Simulation summary

DD-PBE0 on HSE06 geometries run on low quartz (SiO2), Vac_Si–S_O center, charge +1, spin 1/2, about C1 symmetry, nucleus: Si with 4 O at 1.58 to 1.82 Å, part of the defect, 5.61 Å from the atom with the most spin (remark: this charge is never the stable one; the isotropic part lacks core polarization) finished: isotropic ²⁹Si hyperfine coupling a = -0.01 MHz, axial ²⁹Si hyperfine coupling b (A∥ = a + 2b) = -0.10 MHz